Computed values

r2SCAN gives the (001) surface of Co2FeAl in No. 123 (Co-terminated, with Fe beneath) a work function of 4.08 eV.
r2SCAN predicts that the (001) surface of BaZn2Si2 in I4/mmm (ending in half a plane of Ba over Si) has a work function of 2.28 eV.
r2SCAN gives the (40-1) surface of KTi5Se8 in No. 12 (Se-terminated, with Se and Ti beneath) a work function of 4.35 eV.
r2SCAN+rVV10 gives the (001) surface of AgMo6Te6 in No. 12 (terminated by half a layer of Ag, with Te beneath) a work function of 4.46 eV.
r2SCAN gives the (011) surface of Ag3Sn in No. 44 (Sn-terminated, with Ag beneath) a work function of 4.37 eV.
r2SCAN gives the (100) surface of FeCo3Ga4 in No. 123 (FeCo3-terminated, with 4 Ga beneath) a work function of 4.36 eV.
r2SCAN gives the (001) surface of Ti3Ni4Sb4 in I-42m (ending in half a plane of Ni over Sb) a work function of 3.96 eV.
r2SCAN gives the (110) surface of Ti3AuH3 in No. 223 (TiH-terminated, with TiH and TiH beneath) a work function of 3.28 eV.
r2SCAN gives the (105) surface of Ba3Gd2O7 in No. 139 (BaGd2O2-terminated, with Ba beneath) a work function of 3.75 eV.
r2SCAN predicts that the (10-12) surface of CeAuGe in P63mc (ending in Ge over Au and 2 Ce) has a work function of 3.71 eV.
r2SCAN predicts that the (100) surface of VW2Mo5 in I4/mmm (ending in 4 Mo over VW2Mo) has a work function of 3.97 eV.
r2SCAN gives the (100) surface of tetragonal NbRu (Ru-terminated, with Nb beneath) a work function of 4.07 eV.
r2SCAN gives the (001) surface of Ba5Sn3 in No. 140 (terminated by half a layer of Sn, with 2 Ba beneath) a work function of 3.16 eV.
r2SCAN predicts that the (101) surface of tetragonal Ni12P5 (terminated by 2 Ni, with NiP beneath) has a work function of 4.84 eV.
r2SCAN gives the (20-1) surface of Y2Co in No. 12 (Y-terminated, with Y and Co beneath) a work function of 3.30 eV.
r2SCAN gives the (101) surface of YPdGa in No. 62 (YPd-terminated, with Y beneath) a work function of 3.21 eV.
r2SCAN+rVV10 gives the (10-11) surface of SrZrAs2 in R-3m (ending in half a plane of Sr over As) a work function of 3.08 eV.
r2SCAN gives the (100) surface of Y5Al3C4 in No. 127 (C-terminated, with C and Al beneath) a work function of 3.39 eV.
r2SCAN predicts that the (10-11) surface of Co3Sn2S2 in No. 166 (S-terminated, with Co2Sn beneath) has a work function of 5.50 eV.
r2SCAN gives the (111) surface of cubic Laves phase HoPt2 (terminated by half a layer of Pt, with Ho beneath) a work function of 3.56 eV.
r2SCAN gives the (10-1) surface of Mg4Ag2In5 in No. 10 (In-terminated, with Mg beneath) a work function of 3.77 eV.
r2SCAN gives the (10-10) surface of HfNbGaC in P-3m1 (ending in Ga (out of HfNbGa) over HfNb (out of HfNbGa) and 2 C) a work function of 3.98 eV.
r2SCAN predicts that the (001) surface of Ru6ZnSi5 in No. 71 (Ru2Si2-terminated, with Ru2Si2 beneath) has a work function of 4.88 eV.
r2SCAN predicts that the (010) surface of Y2B5 in No. 14 (terminated by 2 Y, with B beneath) has a work function of 2.75 eV.